First-principles data

| Crystal | Space group | Theory | Total (electronic + ionic) dielectric constant | measured |
|---|---|---|---|---|
| NiPdF6 | #148 | r²SCAN+U and HSE06 | 5.1 | - |
| ordered Mg0.5Hg0.5Se | #33 | r²SCAN and r²SCAN+rVV10 | 12.0 | - |
| AgMgGaSe3 | Cm | r²SCAN and r²SCAN+rVV10 | 8.9 | - |
| CsTmSiS4 | #19 | r²SCAN and r²SCAN+rVV10 | 9.0 | - |
| FeV2O6 | #15 | r²SCAN+U and HSE06 | 9.0 | - |
| beta-SiC | - | DFT-r2SCAN | 9.8 | static permittivity = 10 (3C) |
| CsHg2Br5 | #11 | r²SCAN and r²SCAN+rVV10 | 15.4 | - |
| KZrVF7 | Pnna | r²SCAN+U and HSE06 | 7.6 | - |
| AgGaSeS | #9 | DFT-r2SCAN | 9.9 | - |
| KZn2(BO3)Br2 | #155 | DFT-r2SCAN | 4.9 | - |
| Tl5Se2I | #140 | r²SCAN and r²SCAN+rVV10 | 33.7 | - |
| NiV2F12 | #2 | r²SCAN+U+rVV10 and HSE06 | 5.6 | - |
| Ca3Al2P4 | #58 | DFT-r2SCAN | 14.1 | - |
| SrPd2S4 | #11 | DFT-r2SCAN | 18.0 | - |
| BaGa2TeO6 | #15 | DFT-r2SCAN | 9.7 | - |
| Li4Al3Si3O12Cl | P-43n | DFT-r2SCAN | 5.1 | - |
| Tm(SeO3)F | #14 | DFT-r2SCAN | 10.5 | - |
| ordered Hg0.5Cd0.5Te | #122 | r²SCAN and r²SCAN+rVV10 | 16.1 | - |
| AuVS2 | #194 | r²SCAN+U and HSE06 | 12.0 | - |
| monoclinic PbSeO4 | - | DFT-r2SCAN | 21.6 | - |
| InV2O6 | P-1 | r²SCAN+U and HSE06 | 22.4 | - |
| Sr2SiSe4 | #40 | r²SCAN and r²SCAN+rVV10 | 10.5 | - |
| Sr2FeAsO6 | #225 | r²SCAN+U and HSE06 | 28.4 | - |
| Sr3V2O3S4 | P63 | r²SCAN+U and HSE06 | 13.4 | - |
| Mg2SnGeP4 | #82 | DFT-r2SCAN | 10.7 | - |
| Nd2MgIrO6 | #14 | r²SCAN and HSE06 | 16.2 | - |
| Sr6InCr(BO3)6 | R-3 | r²SCAN+U and HSE06 | 9.6 | - |
| γ-Y2Si2O7 | - | DFT-r2SCAN | 9.2 | - |
| Sr6Co3FeO12 | #5 | r²SCAN+U and PBEsol+U | 17.5 | - |
| CoAsO4 | C2/m | r²SCAN+U and r²SCAN+U+rVV10 | 9.3 | - |
| NbSbO5 | #15 | DFT-r2SCAN | 26.6 | - |
| Janus SnSeS | - | r²SCAN and r²SCAN+rVV10 | 14.9 | - |